Simulation summary

With r²SCAN on r²SCAN+rVV10 geometries, we obtain for the adsorbed product of the step MoO2Cl2 → MoO2Cl* + Cl* on bare Co(0001) (coverage 1.19 per nm²) (remark: the product may have lower forms) a work function with the adsorbate present of 5.29 eV.
With DFT-HSE06, we obtain for the (N_{P} + Si_{Ga}) complex in zincblende GaP (charge 0, spin 1/2, about Cs symmetry, nucleus: N with 1 Si at 1.83 Å and 3 Ga at 2.12 to 2.14 Å, part of the defect, 1.83 Å from the atom with the most spin) (remark: probably depends on the cell's size) an isotropic hyperfine parameter A_iso of ¹⁴N of 217 MHz, a ¹⁴N anisotropic hyperfine constant b (A∥ = a + 2b) of 0.33 MHz, a ¹⁴N nuclear quadrupole coupling constant of 0.58 MHz, a ηQ of 0.25, a Voronoi atomic spin population ρ of 0.081 electrons and an atomic s spin population ρs (PAW sphere) of 0.064 electrons.
Calculations on the gas-phase dissociative electron attachment e⁻ + Nb(SiMe3)Cl4 → NbCl4 + SiMe3⁻ with PBE0-D3(BJ)//ωB97X-D3(BJ) (remark: not checked against measurements) yield a thermodynamic threshold energy at 0 K of 0.85 eV.
With DFT-HSE06, we obtain for the (Si_{Al} + V_{Al}) complex in zincblende AlAs (in its lowest form at each charge) (remark: the spin is unsure; not checked against measurements) a CTL (0/-1) referenced to the valence band edge, cell volume changed hydrostatically by -1.5% of 0.771 eV, a CTL (0/-1) referenced to the valence band edge, cell volume changed hydrostatically by +1.5% of 0.805 eV, a charge transition level ε(0/-1) relative to the VBM at +2% biaxial strain in the (001) plane, most favorable defect orientation of 0.725 eV, a (0/-1) charge transition level above the VBM at -1% strain under uniaxial stress along [110], most favorable defect orientation of 0.711 eV and a (0/-1) charge transition level above the VBM at +1% strain under uniaxial stress along [110], most favorable defect orientation of 0.780 eV.
With DFT-r2SCAN, we obtain for an O atom (bonded to 1 Ga and 2 Zn; 3.27 Å from the defect) at interstitial H (charge -1; as a hydroxyl; nearest metals Ga at 2.5 Å, Zn at 2.6 Å, Zn at 2.8 Å, Zn at 2.8 Å and Ga at 3.1 Å) in amorphous ternary oxide containing gallium and zinc in a mole ratio of 1 to 1 (remark: not checked against measurements; a learned potential made the glass; metals trap two of the electrons; includes a lasting rearrangement of the glass; without the cell's charged background, about 0.2 eV higher per unit of positive charge; with the core hole its sign may differ) an initial-state ΔBE(O 1s) vs. the O mean in the defect-free film of -0.19 eV and a change in the atom's initial-state O 1s binding energy on introducing the defect of 0.14 eV.
With r²SCAN+rVV10//rev-vdW-DF2, we obtain for the elementary step Co(CH2CHCH)(CO)3* → Co(CO)3* + CH2CHCH* on CoSi2(110) with mixed Co/Si termination (remark: this method puts whole depositions too far uphill) a surface reaction energy ΔE, each adsorbate in its own cell of -1.25 eV.
With optB88-vdW//rev-vdW-DF2, we obtain for CCCCC* on Al/Cu-terminated η2-CuAl(001), Miller indices in the b < c < a setting (remark: the same calculation in rev-vdW-DF2 missed its lab check) a formation energy relative to CH4(g) and H2(g) of 8.97 eV.
Calculations on a random distribution of Rh on the Al sublattice of cubic Al (space group Fm-3m) (2.9 per 100 lattice sites, atoms at rest, averaged over directions) with LDA + Kubo-Greenwood on PBEsol geometries yield an electrical resistivity in the T → 0 limit of 9.4 μΩ cm and a residual electrical resistivity normalized by defect concentration of 3.3 μΩ cm per % of sites.
Calculations on an ordered monolayer of the thiol C18H38S (R-SH → RS* + ½ H2, R = octadecyl) on clean Cu(110) single-crystal surface (3.72 molecules per nm², 1 per cell) with r²SCAN+rVV10 on rev-vdW-DF2 geometries (remark: not checked against measurements) yield a Φ_bare of 4.55 eV.
Calculations on the reaction Rh(MeCp)* → Rh* + (MeCp)* on Rh(211) with harmonic transition-state theory on rev-vdW-DF2 (remark: this method missed its lab check on barriers; an adsorbate's ring lies on the surface, and has nearly left its metal) yield a 200 °C forward rate constant, log10(k/s⁻¹) of 7.5, a 300 °C forward rate constant, log10(k/s⁻¹) of 8.3 and a 400 °C forward rate constant, log10(k/s⁻¹) of 8.9.
With LAK on r²SCAN geometries, we obtain for an O atom (bonded to 2 Ga and 1 Zn; 3.26 Å from the defect) at an O vacancy holding one H (charge -1; as H on metal; the missing O was bonded to 2 Ga and 1 Zn; nearest metals Ga at 1.8 Å, Ga at 1.9 Å, Ga at 3.1 Å, Ga at 3.1 Å and Zn at 3.3 Å) in amorphous ternary oxide containing gallium and zinc in a mole ratio of 2 to 1 (remark: such values missed their lab check; a learned potential made the glass; metals trap two of the electrons) a ¹⁷O QCC (C_Q) of 5.01 MHz.
Calculations on wurtzite CdSe (P6₃mc) containing 1.1×10²¹ cm⁻³ of Al on the Cd site (6.25% substitution) (periodic array of neutral dopants, at the undoped r2SCAN+rVV10 lattice, no spin-orbit coupling) with HSE06 on r²SCAN geometries (remark: this method missed its lab check) yield a m*_opt ∥ c (undoped host, rigid bands, same n) of 0.422 m_0 and an optical effective mass perpendicular to the c axis (undoped host, rigid bands, same electron concentration) of 0.454 m_0.
With r²SCAN molecular dynamics, we obtain for the recoil ejection of Cl from the surface of Si(110), with one H on each top Si atom, then modified (added HCl: 3.2 per nm²) (kick along the outward normal to the Cl atom, which has 1 Cl-Si bond to the surface and is outermost, 1.25 nm² cell at 0 K) (remark: this method missed its lab check on differences between elements' cohesive energies; may be off, as the trajectory didn't conserve energy well) a threshold kick energy for the Cl to escape as Cl2(SiH) of 5.30 eV.
With ωB97X-D3(BJ), we obtain for the NbCl5 + HBr → NbBrCl4 + HCl protolysis transition state in the gas phase (singlet path) an imag. freq. (abs. value) of 579 cm^-1 and a Hirshfeld group charge Q of the atoms originating from the first reactant of 0.01 e.
With HSE06 ΔSCF on r²SCAN+rVV10 geometries, we obtain for a Cl atom (in AlCl2; bonded to Al) of reacted AlCl3 (split into AlCl2 (on O and Zn) and Cl (on Zn)) on hydroxylated wurtzite ZnO(0001), with 5.6 bridging OH per nm² (coverage 0.92 per nm²) (remark: its lab check passed, but had no case like this; the slab has an unscreened polarization field; the slab's own field lowers the top's lines by roughly 0.2 eV against the substrate's; other products may be lower) a Cl 2p3/2 BE (vs. E_vac of the adsorbate-free surface, one-point calibration to experiment) of 202.34 eV.
With PBE0-D3(BJ)/SMD//B3LYP-D4, we obtain for the splitting of HfF3-OHf(OH)3 (HfO2 model cluster) at the Hf–O bond by H2O2 (its O–O bond remaining unbroken) under aqueous conditions (3 further explicit waters, etchant at 1 mol/L, a path on which the metal first binds the new group) (remark: this method missed its lab check; in ωB97M-V/SMD it lies below a neighboring minimum, so is no barrier from that side; includes the metal's uptake of water; the metal may hold too few waters; forms with a further bridge, which can be much lower, were left out) a ΔG(TS3, H transfer) vs. separated reactants at 25 °C of -108.1 kJ mol⁻¹.